Simulation summary

- SnZrSr2O6 (P4/mmm, No. 123): DFT (PBE) formation energy -2.73 eV/atom
- PbSiGe2 (R3m): LAK (remark: doubtful: it includes the strain energy of another functional's geometry) formation energy 0.27 eV/atom